First-principles data

formula	space group	theory	calculated min. direct gap [eV]
Ba3TeS2	Pnma	r²SCAN	2.02
Sr2TiSiO6	P21/m	r²SCAN	2.96